DFT results

| Formula | Symmetry | Theory | Result |
|---|---|---|---|
| LaAg2O4 | I41/a | r2SCAN | largest atomic moment 0.37 μB |
| tetragonal ZrVW intermetallic | P-4m2 | PBE | shear modulus 51 GPa; Young's modulus 140 GPa |